With binary-encounter-Bethe (BEB) theory on Hartree-Fock orbitals with an ωB97M-V threshold, we obtain for gaseous PO(OMe)2 (name: dimethoxooxophosphorus) (remark: not checked against measurements) a maximum total electron ionization cross section σ_max of 11.9 Å² and an E(σ_max) for electron-impact ionization of 89 eV. Calculations on OH adsorbed on F-precovered Mo(110) with 10.7 F atoms per nm² (cell cross-section 1.12 nm^2) with optB88-vdW//rev-vdW-DF2 (remark: the same calculation in rev-vdW-DF2 missed its lab check on clean surfaces; the layer has a lower arrangement that the search missed) yield an energy of formation from H2O(g) and H2(g) of -1.37 eV and a shift in adsorption energy vs. the clean surface (positive if weaker) of 0.10 eV. With PBEsol ΔSCF on r2SCAN+rVV10 geometries, we obtain for an As atom (bonded to 3 H, and to Ir of the surface) of intact adsorbed AsH3 on Ir(111) slab with a p(2×2) array of O adatoms in threefold fcc positions (¼ monolayer) (adsorption density 0.98 nm⁻²) (remark: its lab check passed, but had no case like this; its calibration, in a metal, may not carry over) an As 3d5/2 BE (vs. EF, one-point calibration to experiment) of 42.42 eV. With r2SCAN+rVV10, we obtain for MoO2Cl2 adsorbed on a full inhibitor layer of (diethylamino)trimethylsilane (bound by SiMe3(NEt2) + H* → SiC3H9* + C4H11N; 2.8 per nm²) on amorphous SiO2 with 4.1 OH per 100 Å² of surface (simulation cell cross-section 1.45 nm²) (remark: one patch of a glass that a learned potential made; the slab has a lower form) a shortest Mo–H distance between the molecule and an inhibitor (Mo in the molecule, H in the inhibitor) of 2.97 Å, an elevation of the precursor's Mo above the highest non-hydrogen atom of the undisturbed layer of 0.5 Å and an adsorbate net charge from Bader analysis of -0.01 e.